Computed values

Calculations on MnFeGe (P6₃/mmc) (at 3 GPa) with OFR2 yield a total magnetic moment per atom of 0.90 μB per atom.